{"compound": "F5NbORb2", "space_group": "I4mm, #107", "method": "r²SCAN", "volume [A^3/atom]": 19}
{"compound": "Ce2Ni2Sn", "space_group": "Immm, #71", "method": "r²SCAN", "Ce local moment [μ_B]": 0.94, "Ni local moment [μ_B]": -0.16}